Simulation summary

compound; space group; case; method; remark; result
Hf3AlN; No. 63; Ta_Hf defect (15-fold site), 1/18 substitution; DFT-r2SCAN; -; substitution energy 0.59 eV
Hf3Co2Ga4; No. 143; neutral Ga_Hf defect, 27-atom simulation cell; DFT-PBEsol; -; density of states within about 0.4 eV of the Fermi level 0.513 states/eV per atom
Mg2SeI2; -; nanosheet; WC; -; electron affinity 3.42 eV
MgSc6Cu5; No. 65; (010) surface, 20.8 Å thick; DFT-r2SCAN; -; "mean distance to the nearest neighbour 2.732 Å; distance between the film's outermost nuclei 18.87 Å; shortest distance between two atoms 2.654 Å"
ordered PtS0.4Se1.2Te0.4; No. 1; Bi_Te defect (site 1 of 2), 1/4 substitution; HSE06+D3(BJ); -; substitution energy 0.18 eV
Y21Se12Cl2; No. 2; intermediate defect pair; HISS; doubtful: it includes the strain energy of another functional's geometry; interaction energy of the pair (negative for attraction) 0.105 eV
Li2SrAsH; Cmcm; -; vdW-DF-cx; -; volume 17.3 Å³/atom
Rh2MoO6; No. 136; (001) surface, 9.0 Å thick; DFT-HSE06; -; ionization energy 4.35 eV
Li3Hg2In3Se3S5; No. 1; -; DFT-HSE06; -; bulk modulus 41 GPa
ordered CdS0.125Se0.875; No. 156; Zn_Cd defect (site 7 of 8), 1/24 substitution; DFT-r2SCAN; -; substitution energy -0.15 eV
LiScI4; No. 12; -; DFT (LDA); -; "shear modulus (Hill average) 12.36 GPa; Young's modulus (Hill average) 30.93 GPa; Poisson's ratio (Hill average) 0.251"
Ti3Nb2; I4/mmm; -; OFR2; -; density of states within about 0.2 eV of the Fermi level 1.713 states/eV per atom
Y6RuRh5; Cmmm; (010) surface, 7.2 Å film; DFT-PBEsol; -; density of states within about 0.2 eV of the Fermi level 0.670 states/eV per atom
Ti3Ru3Ni2Al2; No. 38; (010) surface, 4.1 Å thick; WC; -; work function 4.08 eV
AgCu6; No. 139; In_Ag defect, 1/5 substitution; r2SCAN+SOC; doubtful: it includes the strain energy of another functional's geometry; substitution energy -0.15 eV
BaIr2Sn2; -; slab cut parallel to the (010) plane, ~12 Å thick, indexed on the ordered crystal's axes, outermost Sn replaced by Pb; DFT (LDA); -; work function 3.98 eV
Ni2AsSe2; No. 194; nanosheet, 2-layer; SCAN+rVV10; -; work function 5.35 eV
ordered InTe0.4Se0.2S0.4; No. 12; neutral S_i defect, 30-atom supercell, referenced to the pure elements; DFT-HSE06; doubtful: it includes the strain energy of another functional's geometry; defect formation energy 0.55 eV
HfZr2Pt4Sb4; No. 42; Co_Pt defect, 1/12 substitution; DFT-r2SCAN; -; "lattice constant a 8.950 Å; lattice constant b 8.968 Å; lattice constant c 12.52 Å; mean distance from the doped site to its 7 nearest neighbours 2.607 Å; change in volume per atom -1.183 %"
GaAlSeS; P-3m1; sheet, 1 layer; HSE06+D3; doubtful; ionization energy 6.21 eV
B20 NiSi; -; Nb_Si defect, 1/16 substitution; WC; -; density of states within about 0.4 eV of the Fermi level 0.431 states/eV per atom
Bi2S2Te; No. 166; nanosheet, 1 layer thick; r2SCAN+D3(BJ); -; ionization energy 6.48 eV
ordered Mg0.5Zn0.5O; No. 129; (100) surface, 7.5 Å thick; DFT-PBEsol; -; surface energy 1.95 J/m2
ordered Mg0.125Hg0.125Cd0.75S0.5Se0.5; No. 6; -; DFT-r2SCAN; -; "hole mass (harmonic mean over directions) 0.341 m_e; energy of mixing from HgCd3S2Se2 and MgCd3S2Se2 in the R3m structure 0.487 meV/atom"